tetragonal AuRaSF (P4/nmm, No. 129) by HSE06 => computed lowest direct bandgap 1.250 eV
Zr6Sn2O (Fm-3m), on the lattice of Ti6Sn2O by HSE06 => D(E) averaged from about 0.2 eV below to about 0.2 eV above E_F 0.830 states/eV per atom
monoclinic SnAg4Ni (C2/m, No. 12) by r2SCAN => formation energy per atom 0.12 eV/atom
monoclinic Sn4Ni3 (C2/m, No. 12), +2.4% shear, axes [010] and [100] by PBEsol => D(E) averaged from about 0.2 eV below to about 0.2 eV above E_F 0.412 states/eV per atom, strain-induced change in total energy 1.682 meV/atom, shearing stress 1.274 GPa
NbPd3 (Fmmm) by PBEsol => D(E) averaged from about 0.4 eV below to about 0.4 eV above E_F 0.499 states/eV per atom
MnFe2Ni3 (P4/mmm) by MS1 (remark: doubtful: it includes the strain energy of another functional's geometry) => formation energy per atom -0.06 eV/atom
trigonal Zn2CdSeTe2 (P3m1, No. 156) by HSE06 => computed lowest direct bandgap 1.072 eV, directional harmonic mean hole mass ⟨1/m_h*⟩⁻¹ 0.276 m_e
InAlPAs (Cm) by r2SCAN => volume per atom 24.2 Å^3/atom